We ran r2SCAN meta-GGA on an O atom (bonded to 2 In, 1 Ga and 1 Zn; 3.07 Å from the defect) at interstitial H (charge -1; as a hydroxyl; nearest metals Zn at 2.6 Å, Zn at 2.7 Å, In at 2.7 Å, In at 2.9 Å and Zn at 3.4 Å) in glassy InGaZnO4 (remark: not checked against measurements; a learned potential made the glass; it may ionize in a larger cell; metals trap two of the electrons, and in HSE06 such forms are almost never as stable as charge +1; without the cell's charged background, about 0.2 eV higher per unit of positive charge; with the core hole its sign may differ) and found that its O 1s XPS binding energy shift (initial-state approximation) referenced to the mean of all O sites in the defect-free film is -0.02 eV and its defect-induced initial-state shift in the O 1s binding energy of the same atom is -0.28 eV.